DFT results

Crystal, Space group, Method, Result
SrAlSiH, P3m1, r2SCAN meta-GGA, % change in a per 1% change in cell volume 0.21; percent expansion of the c axis for 1% volume expansion 0.59
ScAl3N4, Cm, r2SCAN meta-GGA, % change in a per 1% change in cell volume 0.40; axial strain ε_b (%) at a volume strain of 1% 0.29; percent expansion of the c axis for 1% volume expansion 0.25
CaNiGa2, Cmcm, r2SCAN meta-GGA, % change in a per 1% change in cell volume 0.15; axial strain ε_b (%) at a volume strain of 1% 0.58; percent expansion of the c axis for 1% volume expansion 0.27
Pd5TlAs, P4/mmm, r2SCAN meta-GGA, % change in a per 1% change in cell volume 0.32; percent expansion of the c axis for 1% volume expansion 0.35
Nd2MgSnO6, P2_1/c, r2SCAN meta-GGA, % change in a per 1% change in cell volume 0.29; axial strain ε_b (%) at a volume strain of 1% 0.35; percent expansion of the c axis for 1% volume expansion 0.34
Mg3Sb2, P-3m1, r2SCAN+rVV10, % change in a per 1% change in cell volume 0.31; percent expansion of the c axis for 1% volume expansion 0.37
Fe3Co, P4/mmm, r2SCAN meta-GGA, % change in a per 1% change in cell volume 0.34; percent expansion of the c axis for 1% volume expansion 0.32
MoSi2-type Ti2Pd, I4/mmm, r2SCAN meta-GGA, % change in a per 1% change in cell volume 0.28; percent expansion of the c axis for 1% volume expansion 0.45
Sr3Sc4O9, R3, r2SCAN meta-GGA, % change in a per 1% change in cell volume 0.32; percent expansion of the c axis for 1% volume expansion 0.36
Sc3As2, Pnma, r2SCAN meta-GGA, % change in a per 1% change in cell volume 0.42; axial strain ε_b (%) at a volume strain of 1% 0.27; percent expansion of the c axis for 1% volume expansion 0.30
ordered Mg0.25Zn0.75Te, I-42m, r2SCAN+rVV10, % change in a per 1% change in cell volume 0.34; percent expansion of the c axis for 1% volume expansion 0.33
SrRuO3, Pnma, r2SCAN meta-GGA, % change in a per 1% change in cell volume 0.38; axial strain ε_b (%) at a volume strain of 1% 0.32; percent expansion of the c axis for 1% volume expansion 0.30